Calculated properties

Task: estimate the r²SCAN+rVV10 result for orthorhombic CoRb2Se2 [No. 72].
Answer: electron mass (along c) 4.1 m_e

Task: estimate the r2SCAN meta-GGA result for SbP4O12 [C2/c].
Answer: electron mass (at 14° from the normal to the ab plane) 9.2 m_e, electron mass (at 14° from a) 21 m_e and electron mass (along b) 30 m_e

Q: What does r2SCAN meta-GGA give for monoclinic CuO4P [No. 15]?
A: The electron mass (along b) is 2.9 m_e, the electron mass (along c) is 2.9 m_e and the electron mass (normal to the bc plane) is 30 m_e.

Task: estimate the r2SCAN meta-GGA result for Li4OsTcO6 [C2].
Answer: electron mass (at 2° from a) 8.8 m_e and electron mass (along b) 19 m_e